Simulation summary

[MS-B86bl] Hf2GaC (R-3m): near-Fermi-level density of states (DOS, window half-width ≈ 0.2 eV) = 0.272 states/eV per atom, average vF = 6.569 10⁵ m/s
[HSE06 hybrid DFT] ZrVW (P4/nmm), on the lattice of TiVW: near-Fermi-level density of states (DOS, window half-width ≈ 0.2 eV) = 0.813 states/eV per atom
[DFT (PBEsol)] InP (I4/m), at 1 GPa: near-Fermi-level density of states (DOS, window half-width ≈ 0.2 eV) = 0.393 states/eV per atom
[DFT (PBEsol)] Au2 Cu1 Sb1 Se4 (I-42m), at 2 GPa: near-Fermi-level density of states (DOS, window half-width ≈ 0.2 eV) = 0.440 states/eV per atom
[DFT (PBEsol)] Ga1 Ir1 Sc1 Ti1 (P4mm): near-Fermi-level density of states (DOS, window half-width ≈ 0.2 eV) = 0.893 states/eV per atom, average vF = 2.298 10⁵ m/s, isotropic shear modulus μ (Hill approximation) = 60.08 GPa, Young's modulus (Voigt–Reuss–Hill average) = 157.2 GPa, stiffness matrix element C11 = 240.0 GPa, stiffness matrix element C12 = 63.78 GPa
[HSE06 hybrid DFT] Au1 Cs2 F6 K1 (Fm-3m) (remark: doubtful: a missing or small moment may come from starting with too little spin, or none): near-Fermi-level density of states (DOS, window half-width ≈ 0.2 eV) = 1.041 states/eV per atom
[optB86b-vdW] Cu1 In1 Pt2 (I4/mmm): near-Fermi-level density of states (DOS, window half-width ≈ 0.2 eV) = 0.281 states/eV per atom, average vF = 9.533 10⁵ m/s
[HSE06 hybrid DFT] Pd2Au (C2/c): near-Fermi-level density of states (DOS, window half-width ≈ 0.2 eV) = 1.060 states/eV per atom
[rSCAN] hexagonal MoP: near-Fermi-level density of states (DOS, window half-width ≈ 0.2 eV) = 0.383 states/eV per atom, average vF = 6.316 10⁵ m/s
[AM05] Mg1 Rh1 Sc1 Sn1 (F-43m): near-Fermi-level density of states (DOS, window half-width ≈ 0.2 eV) = 0.534 states/eV per atom
[DFT (PBEsol)] W (Pm-3n), +1.2% biaxial strain in the (110) plane: near-Fermi-level density of states (DOS, window half-width ≈ 0.2 eV) = 0.316 states/eV per atom, strain energy = 7.378 meV per atom, mean in-plane normal stress in the tension-positive convention = 6.097 GPa
[HSE06 hybrid DFT] Hf1 N2 Ti2 (Immm): near-Fermi-level density of states (DOS, window half-width ≈ 0.2 eV) = 0.272 states/eV per atom, isotropic shear modulus μ (Hill approximation) = 151.7 GPa, Young's modulus (Voigt–Reuss–Hill average) = 369.2 GPa, isotropic Poisson ratio (VRH) = 0.217, longitudinal sound velocity vl (polycrystalline) = 7.144 km s⁻¹, isotropic aggregate VS = 4.294 km s⁻¹
[HSE06 hybrid DFT] Al3 Co2 Sr1 (P6/mmm) (remark: doubtful): near-Fermi-level density of states (DOS, window half-width ≈ 0.2 eV) = 0.415 states/eV per atom
[DFT (PBEsol)] ordered W0.5Mo0.5Rh (I4/mmm): near-Fermi-level density of states (DOS, window half-width ≈ 0.2 eV) = 0.497 states/eV per atom, average vF = 6.997 10⁵ m/s, isotropic shear modulus μ (Hill approximation) = 166.6 GPa, Young's modulus (Voigt–Reuss–Hill average) = 423.9 GPa, stiffness matrix element C11 = 438.6 GPa, stiffness matrix element C12 = 281.7 GPa
[HSE06 hybrid DFT] In4 N1 P1 Sb2 (Amm2): near-Fermi-level density of states (DOS, window half-width ≈ 0.2 eV) = 0.182 states/eV per atom, isotropic shear modulus μ (Hill approximation) = 22.42 GPa, Young's modulus (Voigt–Reuss–Hill average) = 59.74 GPa, isotropic Poisson ratio (VRH) = 0.333, empirically estimated Vickers hardness = 3.385 GPa, longitudinal sound velocity vl (polycrystalline) = 3.936 km s⁻¹
[DFT (PBEsol)] As1 La1 N1 Ru1 (P4/nmm): near-Fermi-level density of states (DOS, window half-width ≈ 0.2 eV) = 0.447 states/eV per atom, isotropic shear modulus μ (Hill approximation) = 75.67 GPa, Young's modulus (Voigt–Reuss–Hill average) = 195.2 GPa, stiffness matrix element C11 = 225.6 GPa, stiffness matrix element C12 = 98.91 GPa, stiffness matrix element C13 = 114.1 GPa
[r2SCAN meta-GGA] Nb1 Ta2 (Fd-3m), on the lattice of ZrTa2: near-Fermi-level density of states (DOS, window half-width ≈ 0.2 eV) = 1.492 states/eV per atom, ħω_p (directional average) = 3.208 eV, directionally averaged resistivity–mean free path product = 11.42 10⁻¹⁶ Ω m²
[r²SCAN+rVV10] Mo1 N2 Zn1 (P63mc), +3% biaxial strain in the (10-10) plane: near-Fermi-level density of states (DOS, window half-width ≈ 0.2 eV) = 0.030 states/eV per atom, strain energy = 33.07 meV per atom, mean in-plane normal stress in the tension-positive convention = 15.95 GPa
[OFR2] B1 W2 (I4/mcm), +0.75% biaxial strain in the (110) plane: near-Fermi-level density of states (DOS, window half-width ≈ 0.2 eV) = 0.559 states/eV per atom, strain energy = 2.378 meV per atom, mean in-plane normal stress in the tension-positive convention = 4.519 GPa
[BLYP] YPdAg4 (F-43m), on the lattice of CaPdAg4: near-Fermi-level density of states (DOS, window half-width ≈ 0.2 eV) = 0.692 states/eV per atom
[r²SCAN+D3(BJ)] Al1 In2 Mg1 Sr2 (Cm), +2.25% uniaxial strain along [010], other dimensions held: near-Fermi-level density of states (DOS, window half-width ≈ 0.2 eV) = 0.381 states/eV per atom, strain energy = 3.825 meV per atom, σ_uniaxial (tensile > 0) = 1.815 GPa
[OFR2] Ti3C2N (P-3m1): near-Fermi-level density of states (DOS, window half-width ≈ 0.2 eV) = 0.233 states/eV per atom
[LDA (VWN)] NdFe2Si2 (I4/mmm): near-Fermi-level density of states (DOS, window half-width ≈ 0.2 eV) = 2.691 states/eV per atom, spin polarization near the Fermi level = 79.39 %, highest spin moment of any atom = 3.082 Bohr magnetons
[r2SCAN meta-GGA] ordered Sn0.25Si0.25Ge0.5 (Pm), -1% uniaxial strain along [010]: near-Fermi-level density of states (DOS, window half-width ≈ 0.2 eV) = 0.018 states/eV per atom, strain energy = 0.901 meV per atom, σ_uniaxial (tensile > 0) = -1.163 GPa